HfZrB4 (P6/mmm), (11-20) surface, 7.9 Å film; BEEF-vdW (remark: doubtful: it includes the strain energy of another functional's geometry); γ_surf 3.69 J/m²
trigonal Co1 Fe4 Mn1 (P3m1); r2SCAN (remark: without LO-TO splitting); top zone-centre optical mode 326 1/cm
monoclinic Bi1 La1 O2 Se1 (P2₁/m), (010) surface, 8.1 Å film; PBEsol; γ_surf 0.59 J/m²
tetragonal B2 Fe2 Pd1 (P4/mbm); PBEsol; net spin moment 0.73 Bohr magnetons per atom
tetragonal Al2 Ga5 Sb7 (I4̄m2), As substituting for Sb (site 4 of 4), 1 in 14; r2SCAN; ΔE_sub -0.25 eV
monoclinic Fe2 Ni1 Pd1 Pt2 (Cm); SevenNet-l3i5 (machine-learned potential); min. optical phonon freq. at Γ (imag. as negative) 59.14 1/cm
SnAsSe3 (R3m); HSE06+D3(BJ); computed energy band gap 0.00 eV
tetragonal Au2 Cu1 Sc3 (P4/mmm), (110) surface, 4.7 Å film; BLYP (remark: doubtful: it includes the strain energy of another functional's geometry); γ_surf 1.06 J/m²
Hf2Fe2Cu (C2/c); r2SCAN; average distance from Hf to its 15 nearest neighbors 2.951 Å
Ca2ZrPt3Ge4 (P-4m2); r2SCAN; a-axis lattice constant 4.206 Å; unit cell dimension c 11.12 Å
monoclinic Bi1 Te2 Y3 (C2/m), (010) surface, 13.0 Å film; HSE06; computed energy band gap 0.00 eV
Heusler TiRu₂Sn (Fm3̄m); r2SCAN; a-axis lattice constant 6.261 Å; crystal density 9.981 g cm⁻³; average distance from each atom to its closest neighbor 2.711 Å; average distance from Sn to its 8 nearest neighbors 2.711 Å
Nb3Cu (P4/nmm), neutral Cu-on-Nb antisite (next to 1 Cu and 13 Nb), 32-atom cell; r2SCAN; mean density of states in a window of roughly ±0.4 eV centred on E_F 0.788 states/eV per atom
trigonal Ag2 Ge2 La1 Sr1 (P3̄m1); r2SCAN; a-axis lattice constant 4.499 Å; unit cell dimension c 8.556 Å; crystal density 6.506 g cm⁻³; average distance from each atom to its closest neighbor 2.840 Å; minimum interatomic distance 2.602 Å
tetragonal ordered PbS₀.₅Se₀.₅ (P4/nmm), (110) surface, 12.3 Å film; r2SCAN; IP 4.61 eV
tetragonal Cr2 Mn1 V1 (I4/mmm); r2SCAN; a-axis lattice constant 4.017 Å; unit cell dimension c 11.38 Å
rhombohedral Al3 Ga1 In3 P7 (R3m), Sn substituting for In (site 1 of 3), 1 in 9; PBEsol (remark: doubtful: it relaxed to a cell whose proportions differ from the given one's by over 8%); ΔE_sub 1.15 eV
rhombohedral Al1 Cd1 Sb1 Se1 (R3m), (112̄0) surface, 15.2 Å film; HSE12s; IP 5.55 eV
Li2O (Fm-3m), Hf substituting for Li, 1 in 32; r2SCAN (remark: doubtful: it includes the strain energy of another functional's geometry); ΔE_sub 6.77 eV
orthorhombic Ga2 In3 Mg1 O8 (Imm2); LDA; mean density of states in a window of roughly ±0.4 eV centred on E_F 0.094 states/eV per atom
InGa3As3P (Cm); GFN1-xTB (tight binding); V/N 23.9 Å^3/atom
monoclinic Cd3 Se3 Te1 Zn1 (Cm); optB88-vdW; computed energy band gap 0.58 eV
tetragonal Al2 Ca1 Te4 (I422), (100) surface, 12.0 Å film; mTASK; IP 6.00 eV
orthorhombic Co2 La1 N1 Si1 (Cmcm); LDA; net spin moment 0.17 Bohr magnetons per atom
tetragonal Au1 Nb1 Ta1 (P4/nmm); optPBE-vdW; mean density of states in a window of roughly ±0.4 eV centred on E_F 0.731 states/eV per atom
cubic cadmium peroxide (Pa3̄), neutral vacant Cd site, 24-atom cell; r2SCAN; average nearest-neighbor outward relaxation at the defect site 0.136 Å; maximum host-atom displacement 0.137 Å
C15 TaCr₂, Nb substituting for Cr, 1 in 16; HSE06; mean density of states in a window of roughly ±0.4 eV centred on E_F 0.542 states/eV per atom
Cs5F4Cl (C2/m); r2SCAN+SOC (remark: doubtful); harmonic average of the effective mass of holes over crystal directions 4.953 m₀
monoclinic Ca1 Cu4 Mg1 P4 Sr2 (C2/m); HSE06 (remark: doubtful: it includes the strain energy of another functional's geometry); enthalpy of mixing ΔH_mix from the P3̄m1 end members SrCaCu₂P₂ and SrMgCu₂P₂ 19.96 meV/atom
HfAuIn (I4/mmm); r2SCAN; a-axis lattice constant 3.404 Å; unit cell dimension c 22.55 Å
monoclinic Pt1 Si4 Ti3 (Pm), neutral vacant Ti site (site 2 of 3), 32-atom cell; PBEsol; mean density of states in a window of roughly ±0.4 eV centred on E_F 0.575 states/eV per atom
monoclinic titanium trisulfide (TiS₃) (P2₁/m); HSE06+D3; average S nearest-neighbor distance 2.155 Å